Simulation summary

Within DFT (r2SCAN), YHfNi (space group P4/nmm) is found to have an enthalpy of formation of -0.3 eV per atom.

CsNa(NO3)2 (space group C2/c) was studied in DFT (r2SCAN), where its enthalpy of formation equals -1.0 eV per atom.

C3H9Cl3MnN2O2 (space group Pca2_1) was studied in r2SCAN+U+rVV10, where its enthalpy of formation equals -0.7 eV per atom.

Rb2NaVCl6 (space group Fm-3m) was studied in r2SCAN+U+rVV10, where its enthalpy of formation equals -2.0 eV per atom.

Au4InSn12 (space group Im-3) was studied in DFT (r2SCAN), where its enthalpy of formation equals 0.0 eV per atom.

Ca2Rh4PdAs3 (space group P-4m2) was studied in DFT (r2SCAN), where its enthalpy of formation equals -0.8 eV per atom.

Pd7Ag3 (space group C2/m) was studied in DFT (r2SCAN), where its enthalpy of formation equals 0.0 eV per atom.

Ba2NiIrZn6 (space group R-3m) was studied in DFT (r2SCAN), where its enthalpy of formation equals -0.3 eV per atom.

Within DFT (r2SCAN), Pt5SiAs (space group P4/mmm) is found to have an enthalpy of formation of -0.3 eV per atom.

Within r2SCAN+U, Na2NiHfO4 (space group P2/m) is found to have an enthalpy of formation of -2.5 eV per atom.

Hf2ZnAl5 (space group Pbam) was studied in DFT (r2SCAN), where its enthalpy of formation equals -0.4 eV per atom.

Within DFT (r2SCAN), CaNiIn5 (space group P4/mmm) is found to have an enthalpy of formation of -0.3 eV per atom.

Within DFT (r2SCAN), MoFeRh14 (space group P4/mmm) is found to have an enthalpy of formation of -0.1 eV per atom.

Mg4Pd2GaAl (space group P-6m2) was studied in DFT (r2SCAN), where its enthalpy of formation equals -0.5 eV per atom.

ZrRhIrSn (space group I-4m2) was studied in DFT (r2SCAN), where its enthalpy of formation equals -0.8 eV per atom.

Within DFT (r2SCAN), LaCuZn2Al (space group Imm2) is found to have an enthalpy of formation of -0.4 eV per atom.